The Al–O complex (Al(Si)–O(i)) in beta-silicon nitride (charge +1, spin 1, about C1 symmetry, nucleus: N with 3 Si at 1.74 to 1.76 Å, 2.8 Å from the atom with the most spin) was studied in HSE06 hybrid DFT, where its ¹⁴N Fermi contact hyperfine constant equals 4.56 MHz, its axial part b of the ¹⁴N hyperfine interaction (A∥ = a_iso + 2b) equals 3.99 MHz, its ¹⁴N nuclear quadrupole coupling constant equals -0.98 MHz, its η equals 0.10, its atomic spin population (Voronoi partitioning) equals 0.142 electrons and its s contribution to the site's PAW-sphere spin magnetisation equals 0.005 electrons.

Within PBEsol on HSE06 geometries, Ga-site Mg (Mg(Ga)) in wurtzite gallium(III) nitride (charge 0, spin 1/2, about C1 symmetry, nucleus: N with 4 Ga at 1.94 to 1.96 Å, 3.13 Å from the atom with the most spin, mean of 2 alike) (remark: may not be the lowest state of this charge; the cell is far too small for this state; not a gapped ground state in this method) is found to have a ¹⁴N Fermi contact hyperfine constant of 0.35 MHz, an axial part b of the ¹⁴N hyperfine interaction (A∥ = a_iso + 2b) of 0.84 MHz, a ¹⁴N nuclear quadrupole coupling constant of -0.08 MHz and an atomic spin population (Voronoi partitioning) of 0.020 electrons.

Al-site P (P(Al)) in wurtzite aluminum nitride [P63mc] (charge -3, spin 1/2, about C1 symmetry, nucleus: N with 3 Al at 1.79 to 1.80 Å, 2.65 Å from the atom with the most spin) was studied in r2SCAN on HSE06 geometries (remark: this charge is never the stable one; in a test radical the isotropic part was over 25% off the all-electron value), where its ¹⁴N Fermi contact hyperfine constant equals 36.4 MHz and its axial part b of the ¹⁴N hyperfine interaction (A∥ = a_iso + 2b) equals 7.06 MHz.

Within HSE06 hybrid DFT, Zn on Si's site in Si2N2O [Cmc21] (charge -1, spin 1/2, about C1 symmetry, nucleus: N with 2 Si at 1.65 to 1.67 Å and 1 Zn at 1.93 Å, 3.02 Å from the atom with the most spin) is found to have a ¹⁴N Fermi contact hyperfine constant of 12.1 MHz, an axial part b of the ¹⁴N hyperfine interaction (A∥ = a_iso + 2b) of 2.89 MHz, a ¹⁴N nuclear quadrupole coupling constant of -1.73 MHz, a η of 0.25, an atomic spin population (Voronoi partitioning) of 0.055 electrons and a s contribution to the site's PAW-sphere spin magnetisation of 0.005 electrons.